Computed values

At the GGA-PBEsol level, Ba<sub>2</sub>CoB<sub>2</sub>O<sub>6</sub> (No. 166) (biaxially strained by +3.6% in the (0001) plane, cell otherwise fixed) shows a net magnetic moment of 0.27 μB per atom.